{"compound": "LuTiO3", "space_group": "Pnma", "method": "r2SCAN+U", "average Bader charge of Lu [e]": 2.19, "average Bader charge of Ti [e]": 2.03, "average Bader charge of O [e]": -1.41}